According to ωB97M-V//ωB97X-D3(BJ), gaseous Hf(NCO)2 (name: bis(isocyanato)hafnium) has an electronic energy of the triplet state with respect to the singlet state of 0.66 eV.

At the PBE0-D3(BJ)//ωB97X-D3(BJ) level, gaseous Mo(MeCp)(CO)2⁻ (singlet, anion of: dicarbonyl(methylcyclopentadienyl)molybdenum) shows an electronic energy of the triplet state with respect to the singlet state of 0.17 eV.

At the ωB97M-V//ωB97X-D3(BJ) level, gaseous MoO2(NMe2)⁻ (singlet, anion of: (dimethylamido)dioxomolybdenum) shows an electronic energy of the triplet state with respect to the singlet state of 0.32 eV.

At the ωB97M-V//ωB97X-D3(BJ) level, gaseous IrHCl3⁻ (singlet, anion of: trichlorohydridoiridium) shows an electronic energy of the triplet state with respect to the singlet state of 0.21 eV.

At the ωB97M-V//ωB97X-D3(BJ) level, gaseous WH2F3⁻ (singlet, anion of: trifluorodihydridotungsten) (remark: a ground state's spin is unsure; spin-contaminated) shows an electronic energy of the triplet state with respect to the singlet state of 0.08 eV.

At the PBE0-D3(BJ)//ωB97X-D3(BJ) level, gaseous Sc(OMe)2⁻ (singlet, anion of: dimethoxoscandium) shows an electronic energy of the triplet state with respect to the singlet state of 0.46 eV.

According to r2SCAN-D4//ωB97X-D3(BJ), gaseous Me-amd⁺ (singlet, rearranged, cation of: the neutral radical of the N,N'-dimethylacetamidinato ligand) has an electronic energy of the triplet state with respect to the singlet state of 0.07 eV.

According to ωB97M-V//ωB97X-D3(BJ), gaseous Ir(C4H6)⁻ (singlet, anion of: (butadiene)iridium) has an electronic energy of the triplet state with respect to the singlet state of 0.27 eV.

At the ωB97M-V//ωB97X-D3(BJ) level, gaseous RuOCl⁺ (singlet, cation of: chlorooxoruthenium) shows an electronic energy of the triplet state with respect to the singlet state of 0.55 eV and a singlet–quintet electronic energy gap (E_quintet − E_singlet) of 0.69 eV.

According to B2GP-PLYP-D3(BJ)//ωB97X-D3(BJ), gaseous MoO2(NEtMe)⁻ (singlet, anion of: (ethylmethylamido)dioxomolybdenum) has an electronic energy of the triplet state with respect to the singlet state of 0.46 eV.

According to ωB97M-V//ωB97X-D3(BJ), gaseous Ta(NtBu)(NEtMe) (name: (tert-butylimido)(ethylmethylamido)tantalum) has an electronic energy of the triplet state with respect to the singlet state of 0.50 eV.

According to r2SCAN-D4//ωB97X-D3(BJ), gaseous MoBr(CO)4⁺ (singlet, cation of: bromotetracarbonylmolybdenum) (remark: a ground state's spin is unsure) has an electronic energy of the triplet state with respect to the singlet state of 0.28 eV.

At the r2SCAN-D4//ωB97X-D3(BJ) level, gaseous Rh(cod)⁻ (singlet, anion of: (1,5-cyclooctadiene)rhodium) (remark: a ground state's spin is unsure) shows an electronic energy of the triplet state with respect to the singlet state of -0.17 eV.

According to r2SCAN-D4//ωB97X-D3(BJ), gaseous ZrCl2Br⁻ (singlet, anion of: bromodichlorozirconium) (remark: a ground state's spin is unsure) has an electronic energy of the triplet state with respect to the singlet state of -0.04 eV.

According to ωB97M-V//ωB97X-D3(BJ), gaseous ZrCl2(OEt)⁻ (singlet, anion of: dichloro(ethoxo)zirconium) has an electronic energy of the triplet state with respect to the singlet state of 0.28 eV.

According to ωB97M-V//ωB97X-D3(BJ), gaseous PtF3⁻ (singlet, anion of: platinum trifluoride) has an electronic energy of the triplet state with respect to the singlet state of 0.39 eV.

At the PBE0-D3(BJ)//ωB97X-D3(BJ) level, gaseous HfCp(NMe2)2⁻ (singlet, anion of: (cyclopentadienyl)bis(dimethylamido)hafnium) (remark: more diffuse functions might bind the anion more; the ion is at best metastable) shows an electronic energy of the triplet state with respect to the singlet state of 0.28 eV.

According to r2SCAN-D4//ωB97X-D3(BJ), gaseous RuH(CO)2⁻ (singlet, anion of: dicarbonylhydridoruthenium) has an electronic energy of the triplet state with respect to the singlet state of 0.39 eV.

According to ωB97M-V//ωB97X-D3(BJ), gaseous NbO(NH2)2⁻ (singlet, anion of: diamidooxoniobium) has an electronic energy of the triplet state with respect to the singlet state of 0.39 eV.

At the B2GP-PLYP-D3(BJ)//ωB97X-D3(BJ) level, gaseous HfHCl (name: chlorohydridohafnium) shows an electronic energy of the triplet state with respect to the singlet state of 0.27 eV.

At the r2SCAN-D4//ωB97X-D3(BJ) level, gaseous WO2H⁻ (singlet, anion of: hydridodioxotungsten) (remark: a ground state's spin is unsure) shows an electronic energy of the triplet state with respect to the singlet state of 0.05 eV.

According to PBE0-D3(BJ)//ωB97X-D3(BJ), gaseous TaCl3(NEtMe)⁻ (singlet, anion of: trichloro(ethylmethylamido)tantalum) (remark: a ground state's spin is unsure) has an electronic energy of the triplet state with respect to the singlet state of -0.01 eV.

According to ωB97M-V//ωB97X-D3(BJ), gaseous ZrCl2(OtBu)⁻ (singlet, anion of: (tert-butoxo)dichlorozirconium) has an electronic energy of the triplet state with respect to the singlet state of 0.28 eV.

According to ωB97M-V//ωB97X-D3(BJ), gaseous TaCl3(NH2)⁻ (singlet, anion of: amidotrichlorotantalum) (remark: spin-contaminated) has an electronic energy of the triplet state with respect to the singlet state of 0.16 eV.